Calculations on B4 Pb1 Si1 V10 (space group I422, No. 97) with DFT-LDA yield an electronic DOS in a window of about ±0.4 eV centered on the Fermi energy of 0.526 states/eV per atom.